Computed values

amorphous Ta39Al14N47 with one added B atom, relaxed from the largest voids, site-averaged by PBEsol on r2SCAN geometries (remark: the same calculation in r2SCAN missed its lab check; a learned potential made the glass; some hops don't start from their lowest state; single hops understate the barrier to diffusion) => activation energy of the lowest-barrier elementary jump 1.06 eV, E_sol at the saddle point of the easiest hop, referenced to bulk B 1.84 eV
amorphous Ti38B25N37 with one added Au atom, relaxed from the largest voids, site-averaged by RPBE on r2SCAN geometries (remark: the same calculation in r2SCAN missed its lab check; a learned potential made the glass; single hops understate the barrier to diffusion) => activation energy of the lowest-barrier elementary jump 1.14 eV, E_sol at the saddle point of the easiest hop, referenced to bulk Au 3.16 eV
amorphous Ni50Zr50 with one added Re atom, relaxed from the largest voids, site-averaged by DFT (r2SCAN) (remark: this method missed its lab check; a learned potential made the glass; some hops end in hardly any well; other atoms move most in some hops; single hops understate the barrier to diffusion) => activation energy of the lowest-barrier elementary jump 1.03 eV
amorphous Ni50Zr50 with one added Ta atom, relaxed from the largest voids, site-averaged by RPBE on r2SCAN geometries (remark: the same calculation in r2SCAN missed its lab check; a learned potential made the glass; single hops understate the barrier to diffusion) => activation energy of the lowest-barrier elementary jump 1.22 eV
an extra P atom in amorphous ZrB2, relaxed from the largest voids, mean over sites by RPBE on r2SCAN geometries (remark: the same calculation in r2SCAN missed its lab check; a learned potential made the glass; other atoms move most in some hops; single hops understate the barrier to diffusion) => activation energy of the lowest-barrier elementary jump 1.26 eV, E_sol at the saddle point of the easiest hop, referenced to bulk P 1.35 eV
amorphous Ni50Ta50 with one added Ag atom, relaxed from the largest voids, site-averaged by RPBE on r2SCAN geometries (remark: the same calculation in r2SCAN missed its lab check; a learned potential made the glass; single hops understate the barrier to diffusion) => activation energy of the lowest-barrier elementary jump 1.70 eV
amorphous Ru80P20 with one added Zn atom, relaxed from the largest voids, site-averaged by RPBE on r2SCAN geometries (remark: the same calculation in r2SCAN missed its lab check; a learned potential made the glass; some hops end in hardly any well; single hops understate the barrier to diffusion) => activation energy of the lowest-barrier elementary jump 1.17 eV
amorphous Ru46W28N26 with one added Sb atom, relaxed from the largest voids, site-averaged by DFT (r2SCAN) (remark: this method missed its lab check; a learned potential made the glass; single hops understate the barrier to diffusion) => activation energy of the lowest-barrier elementary jump 1.56 eV
an extra Si atom in amorphous W39Si23N38, relaxed from the largest voids, mean over sites by PBEsol on r2SCAN geometries (remark: the same calculation in r2SCAN missed its lab check; a learned potential made the glass; the glass settled further at some sites; single hops understate the barrier to diffusion) => activation energy of the lowest-barrier elementary jump 1.52 eV, E_sol at the saddle point of the easiest hop, referenced to bulk Si 1.01 eV
amorphous Ti47N33O20 with one added B atom, relaxed from the largest voids, site-averaged by RPBE on r2SCAN geometries (remark: the same calculation in r2SCAN missed its lab check; a learned potential made the glass; some hops don't start from their lowest state; single hops understate the barrier to diffusion) => activation energy of the lowest-barrier elementary jump 1.06 eV, E_sol at the saddle point of the easiest hop, referenced to bulk B 1.92 eV
amorphous W64B20N16 with one added Bi atom, relaxed from the largest voids, site-averaged by RPBE on r2SCAN geometries (remark: the same calculation in r2SCAN missed its lab check; a learned potential made the glass; single hops understate the barrier to diffusion) => activation energy of the lowest-barrier elementary jump 3.71 eV, E_sol at the saddle point of the easiest hop, referenced to bulk Bi 6.67 eV
amorphous Ru50Ta50 with one added Sb atom, relaxed from the largest voids, site-averaged by PBEsol on r2SCAN geometries (remark: the same calculation in r2SCAN missed its lab check; a learned potential made the glass; single hops understate the barrier to diffusion) => activation energy of the lowest-barrier elementary jump 1.58 eV
amorphous Zr41Si11N48 with one added Ti atom, relaxed from the largest voids, site-averaged by DFT (r2SCAN) (remark: this method missed its lab check; a learned potential made the glass; the electronic state varies in some hops; single hops understate the barrier to diffusion) => activation energy of the lowest-barrier elementary jump 1.02 eV
amorphous Pd80Si20 with one added Au atom, relaxed from the largest voids, site-averaged by PBEsol on r2SCAN geometries (remark: the same calculation in r2SCAN missed its lab check; a learned potential made the glass; other atoms move most in some hops; single hops understate the barrier to diffusion) => activation energy of the lowest-barrier elementary jump 0.84 eV
an extra Ge atom in amorphous Ru46W28N26, relaxed from the largest voids, mean over sites by DFT (r2SCAN) (remark: this method missed its lab check; a learned potential made the glass; other atoms move most in some hops; single hops understate the barrier to diffusion) => activation energy of the lowest-barrier elementary jump 1.35 eV
amorphous W36Si14N50 with one added Ge atom, relaxed from the largest voids, site-averaged by RPBE on r2SCAN geometries (remark: the same calculation in r2SCAN missed its lab check; a learned potential made the glass; the glass settled further at some sites; single hops understate the barrier to diffusion) => activation energy of the lowest-barrier elementary jump 1.08 eV, E_sol at the saddle point of the easiest hop, referenced to bulk Ge 1.87 eV
amorphous Cu50Ta50 with one added Re atom, relaxed from the largest voids, site-averaged by DFT (r2SCAN) (remark: this method missed its lab check; a learned potential made the glass; other atoms move most in some hops; single hops understate the barrier to diffusion) => activation energy of the lowest-barrier elementary jump 1.32 eV
an extra Pt atom in amorphous Mo2C, relaxed from the largest voids, mean over sites by DFT (r2SCAN) (remark: this method missed its lab check; a learned potential made the glass; other atoms move most in some hops; single hops understate the barrier to diffusion) => activation energy of the lowest-barrier elementary jump 1.92 eV, E_sol at the saddle point of the easiest hop, referenced to bulk Pt 2.68 eV
amorphous Ti38B25N37 with one added Zn atom, relaxed from the largest voids, site-averaged by DFT (r2SCAN) (remark: this method missed its lab check; a learned potential made the glass; some hops end in hardly any well; single hops understate the barrier to diffusion) => activation energy of the lowest-barrier elementary jump 0.90 eV, E_sol at the saddle point of the easiest hop, referenced to bulk Zn 2.17 eV
amorphous Ru46W28N26 with one added In atom, relaxed from the largest voids, site-averaged by PBEsol on r2SCAN geometries (remark: the same calculation in r2SCAN missed its lab check; a learned potential made the glass; other atoms move most in some hops; single hops understate the barrier to diffusion) => activation energy of the lowest-barrier elementary jump 2.33 eV
amorphous W39Si23N38 with one added Ge atom, relaxed from the largest voids, site-averaged by RPBE on r2SCAN geometries (remark: the same calculation in r2SCAN missed its lab check; a learned potential made the glass; the glass settled further at some sites; single hops understate the barrier to diffusion) => activation energy of the lowest-barrier elementary jump 1.32 eV, E_sol at the saddle point of the easiest hop, referenced to bulk Ge 2.28 eV
amorphous TiSi with one added Pd atom, relaxed from the largest voids, site-averaged by PBEsol on r2SCAN geometries (remark: the same calculation in r2SCAN missed its lab check; a learned potential made the glass; single hops understate the barrier to diffusion) => activation energy of the lowest-barrier elementary jump 1.22 eV, E_sol at the saddle point of the easiest hop, referenced to bulk Pd 0.51 eV
amorphous Mo2C with one added Au atom, relaxed from the largest voids, site-averaged by DFT (r2SCAN) (remark: this method missed its lab check; a learned potential made the glass; a lower path may be missing; other atoms move most in some hops; some hops don't start from their lowest state; single hops understate the barrier to diffusion) => activation energy of the lowest-barrier elementary jump 1.29 eV, E_sol at the saddle point of the easiest hop, referenced to bulk Au 3.64 eV
an extra In atom in amorphous Mo2C, relaxed from the largest voids, mean over sites by RPBE on r2SCAN geometries (remark: the same calculation in r2SCAN missed its lab check; a learned potential made the glass; single hops understate the barrier to diffusion) => activation energy of the lowest-barrier elementary jump 2.22 eV, E_sol at the saddle point of the easiest hop, referenced to bulk In 4.53 eV
an extra Ge atom in amorphous Ru50Zr50, relaxed from the largest voids, mean over sites by DFT (r2SCAN) (remark: this method missed its lab check; a learned potential made the glass; single hops understate the barrier to diffusion) => activation energy of the lowest-barrier elementary jump 1.18 eV
amorphous W36Si14N50 with one added Nb atom, relaxed from the largest voids, site-averaged by DFT (r2SCAN) (remark: this method missed its lab check; a learned potential made the glass; the electronic state varies in some hops; other atoms move most in some hops; single hops understate the barrier to diffusion) => activation energy of the lowest-barrier elementary jump 1.55 eV, E_sol at the saddle point of the easiest hop, referenced to bulk Nb 0.46 eV
amorphous W64B20N16 with one added Na atom, relaxed from the largest voids, site-averaged by DFT (r2SCAN) (remark: this method missed its lab check; a learned potential made the glass; single hops understate the barrier to diffusion) => activation energy of the lowest-barrier elementary jump 1.54 eV, E_sol at the saddle point of the easiest hop, referenced to bulk Na 4.09 eV
amorphous Ni60Nb40 with one added Ta atom, relaxed from the largest voids, site-averaged by DFT (r2SCAN) (remark: this method missed its lab check; a learned potential made the glass; single hops understate the barrier to diffusion) => activation energy of the lowest-barrier elementary jump 1.63 eV
amorphous Ru50Zr50 with one added K atom, relaxed from the largest voids, site-averaged by DFT (r2SCAN) (remark: this method missed its lab check; a learned potential made the glass; single hops understate the barrier to diffusion) => activation energy of the lowest-barrier elementary jump 1.11 eV